crystal & space group & theory & result \\
\hline
ilmenite-type MgGeO3 & R-3 & the study of doping limits (r2SCAN, against HSE06's band edges) & p-type pinning energy relative to the VBM 1.99 eV; n-type Fermi-level limit below EC 1.16 eV \\
calcite-type BO3Sc & - & the study of doping limits (r2SCAN, against HSE06's band edges) & p-type pinning energy relative to the VBM 0.77 eV \\